Formula & Symmetry & Method & Absorption of a small sphere in water (400 to 700 nm) [μm²/μm³] & Absorption of a small sphere in water (700 to 1350 nm) [μm²/μm³] \\
\hline
Sr2Au3ZnSb4 & P-4m2 & r²SCAN+rVV10 & 15 & 6.9 \\
Y3Zn3Al8 & Immm & DFT-r2SCAN & 9.8 & 3.9 \\